According to DD-r2SCANH with spin-orbit coupling, TlBa₂NbO₆ (thallium barium niobium oxide) (C2/m) has a DD-r²SCANH Eg(min. direct) − Eg(fundamental) of 0.28 eV.
According to r2SCAN, spinel FeRh₂S₄ has a density ρ of 5.38 g/cm^3 and a cohesion energy of 4.50 eV atom⁻¹.
At the r2SCAN+rVV10 level, Na2Ga2SiS6 (Fdd2) shows an atomic volume of 22.4 A^3/atom.
At the r2SCAN+rVV10 level, Mn(NH₃)₂Cl₂ (C2/m) shows an atomic volume of 11.2 A^3/atom.